Pd5Au5In2 (space group No. 12) | r²SCAN | 4d-projected electron count per Pd site in the occupied bands 9.4 | normalized first moment of the occupied Pd 4d projected density of states about EF -2.54 eV | 5d-projected electron count per Au site in the occupied bands 9.7 | normalized first moment of the occupied Au 5d projected density of states about EF -4.48 eV | 5s-projected electron count per In site in the occupied bands 1.2 | normalized first moment of the occupied In 5s projected density of states about EF -6.42 eV